Crystal  Space group  Case  Functional  Remark  Result
Ta8Al  #139  -1% biaxial strain in the (001) plane  EAM (force field)  -  lowest optical phonon frequency at Γ (imaginary shown as negative) 61.11 cm⁻¹
ordered Ga0.75Al0.25P0.5As0.5  #156  +2.4% uniaxial strain along [1-100], other dimensions held  DFT (r2SCAN)  -  lowest optical phonon frequency at Γ (imaginary shown as negative) 53.77 cm⁻¹
LaInAl  #194  -  optPBE-vdW  -  lowest optical phonon frequency at Γ (imaginary shown as negative) 49.25 cm⁻¹
Mn4Al3Si  #123  +2.25% biaxial strain in the (001) plane, other dimensions held  MACE-MPA-0 (machine-learned potential)  doubtful: it relaxed to a cell whose proportions differ from the given one's by over 8%  lowest optical phonon frequency at Γ (imaginary shown as negative) 89.01 cm⁻¹
Si2Ge3  C2/m  -  DFT-PBEsol  -  lowest optical phonon frequency at Γ (imaginary shown as negative) 73.19 cm⁻¹; lattice thermal conductivity at 300 K, averaged over x, y and z 36.08 W m⁻¹ K⁻¹; mean phonon thermal conductivity κph at 300 K, excluding phonon-isotope scattering 39.53 W m⁻¹ K⁻¹
ordered Mg0.25Hg0.25Zn0.5Se  #156  -  DFT (r2SCAN)  -  lowest optical phonon frequency at Γ (imaginary shown as negative) 25.80 cm⁻¹
BaIrRhO6  #149  -0.5% uniaxial strain along [0001]  DFT-PBEsol  -  lowest optical phonon frequency at Γ (imaginary shown as negative) 86.42 cm⁻¹
TaAu  #67  at 5 GPa  hybrid DFT (HSE06)  -  lowest optical phonon frequency at Γ (imaginary shown as negative) 49.21 cm⁻¹
Nb2MoCo  P4/mmm  +3.6% uniaxial strain along [001]  SevenNet-l3i5 (machine-learned potential)  -  lowest optical phonon frequency at Γ (imaginary shown as negative) -50.11 cm⁻¹
MoVS2Se2  #156  -  rVV10  -  lowest optical phonon frequency at Γ (imaginary shown as negative) 25.66 cm⁻¹
Ti3Mo3Ge2Si  #189  -  DFT (LDA)  -  lowest optical phonon frequency at Γ (imaginary shown as negative) 125.8 cm⁻¹
AuIrO2  #194  on the lattice of AuAlO2  HISS  -  lowest optical phonon frequency at Γ (imaginary shown as negative) 18.95 cm⁻¹
GeSn4C  Cm  -  PET-OMAD-S (machine-learned potential)  -  lowest optical phonon frequency at Γ (imaginary shown as negative) 42.89 cm⁻¹
Ca2Co4B4ON  #65  -1.2% uniaxial strain along [100]  CHGNet 0.3.0 (machine-learned potential)  -  lowest optical phonon frequency at Γ (imaginary shown as negative) -96.01 cm⁻¹
WMo3SSe7  P3m1  -  r2SCAN+D3(BJ)  -  lowest optical phonon frequency at Γ (imaginary shown as negative) 17.50 cm⁻¹
BaSi2  P4332  +1.5% uniaxial strain along [001], other dimensions held  hybrid DFT (HSE06)  -  lowest optical phonon frequency at Γ (imaginary shown as negative) 54.93 cm⁻¹
ordered AgTe0.5S0.5  #36  -  DFT (r2SCAN)  -  lowest optical phonon frequency at Γ (imaginary shown as negative) 22.43 cm⁻¹
Ca2MgNSb  #123  -  DFT-PBEsol  -  lowest optical phonon frequency at Γ (imaginary shown as negative) 85.31 cm⁻¹
GaSnSb  #164  -  hybrid DFT (HSE06)  -  lowest optical phonon frequency at Γ (imaginary shown as negative) 34.04 cm⁻¹
LaMn2AlGaB  #99  -  SevenNet-0 (machine-learned potential)  -  lowest optical phonon frequency at Γ (imaginary shown as negative) 85.16 cm⁻¹
LaZrCu2Ga2  P-6m2  -  DFT-PBEsol  -  lowest optical phonon frequency at Γ (imaginary shown as negative) 72.76 cm⁻¹; phonon contribution to the basal-plane electrical resistivity at 300 K 91.66 uOhm cm; phonon-limited resistivity along the c axis at 300 K 209.5 uOhm cm; electron-phonon coupling constant λ 0.865; electron mean free path λ (300 K) 2.608 nm
TiHfB2  Amm2  -  DFT-PBEsol  -  lowest optical phonon frequency at Γ (imaginary shown as negative) 244.8 cm⁻¹; electron-phonon coupling constant λ 0.328; electron mean free path λ (300 K) 5.873 nm
ordered In0.6Ga0.4P0.8Sb0.2  #160  -0.8% biaxial strain in the (0001) plane  DFT (r2SCAN)  -  lowest optical phonon frequency at Γ (imaginary shown as negative) 29.07 cm⁻¹
TaHfS3Se  #156  -  rVV10  -  lowest optical phonon frequency at Γ (imaginary shown as negative) 24.20 cm⁻¹